PBEsol run on CoHf₅Ru₄ (space group P4/mmm) finished: formation energy = -0.68 eV per atom
revTPSS run on alpha-iron disilicide, point defect Re_Si, 1 in 16 (remark: doubtful: it includes the strain energy of another functional's geometry) finished: substitution energy = 2.26 eV